Simulation summary

Within r²SCAN, Rb4Au4Se2TeS [No. 44] is found to have a formation energy per atom of -0.8 eV per atom.